Simulation summary

When a substitutional Se impurity at the O site in bixbyite indium oxide [No. 206] (net spin 1 μB at charge +1 and 0 μB at charge 0) is calculated with HISS (remark: one charge is never the lowest (negative U); such values missed their lab check), the vertical emission energy for radiative electron capture at charge state +1 is 0.32 eV and the E_opt (vertical), electron photoionization to the conduction band from charge 0 is 2.85 eV.
When Ag on Zn's site next to a vacancy of Zn in wurtzite ZnO [P63mc] (net spin 1 μB at charge 0 and 0 μB at charge -1) is calculated with DD-r2SCAN (remark: a lower electronic state was found; such values missed their lab check), the vertical emission energy for radiative electron capture at charge state 0 is 1.13 eV, the E_opt (vertical), electron photoionization to the conduction band from charge -1 is 2.92 eV, the E_em for hole capture at q = -1 (vertical, if radiative) is 0.43 eV and the vertical optical ionization energy, hole to the valence band, initial charge state 0 is 2.22 eV.